Computed values

Crystal  Space group  Case  Functional  Remark  Result
Fe3 Ir2 Ni5  P3m1  under uniaxial strain of +3% in the [0001] direction  DFT-r2SCAN  -  density of states N(E) averaged over approximately E_F ± 0.2 eV 1.050 states/eV per atom; spin polarization near E_F -50.25 %; largest atomic spin magnetic moment 2.880 μB
Al1 O1  Imm2  (010)-plane biaxial strain: -1%  vdW-DF2  -  cell volume per atom 15.4 Å3/atom
S4 Se2 Sn2 Zr1  Cm  [010] axis strained by +2.4%, remaining dimensions unchanged  rev-vdW-DF2  -  directionally averaged hole effective mass (harmonic mean) 0.669 m_0; ΔE vs. the undeformed cell 4.659 meV/atom; uniaxial stress σ (positive in tension) 2.585 GPa
Al1 In2 Sb3  I4/mmm  under uniaxial strain of -1.5% in the [110] direction  DFT-r2SCAN  -  density of states N(E) averaged over approximately E_F ± 0.2 eV 0.551 states/eV per atom; ΔE vs. the undeformed cell 1.955 meV/atom; uniaxial stress σ (positive in tension) -1.688 GPa
Ca1 Nb1 Ru3 Ta1  I4/mmm  -  DFT-PBEsol  -  ΔH_f -0.21 eV per atom
C2 Si1 Ti1  P63mc  -  HSE03  -  theoretical band gap E_g 1.77 eV
Ge1 Pb3 S2 Se2  Cmmm  -  PET-OMat-S (machine-learned potential)  -  ΔH_f -0.44 eV per atom
TiV2Cr  Immm  -  DFT-PBEsol  without LO-TO splitting  highest Γ-point phonon frequency 278 1/cm
N2S3O2  C2/c  -  HSE06+D3(BJ)  -  theoretical band gap E_g 2.18 eV
Hg3 Te7 Zn4  R3m  (0001)-plane biaxial strain: -4.5%  Stillinger-Weber (force field)  -  ΔE vs. the undeformed cell 29.93 meV/atom; direction-averaged in-plane stress σ_ip (positive for tension) -3.417 GPa
Co1 Ni5  P-62m  -  PET-OMat-S (machine-learned potential)  -  Hill-averaged shear modulus G_H 84.93 GPa; polycrystalline Young's modulus (Hill) 222.8 GPa; elastic constant C11 328.7 GPa; elastic constant C12 145.6 GPa; elastic constant C13 115.9 GPa; elastic constant C33 363.2 GPa
Ba1 Fe1 Lu1 O6 Sr1  F-43m  -  WC  doubtful  directionally averaged hole effective mass (harmonic mean) 1.389 m_0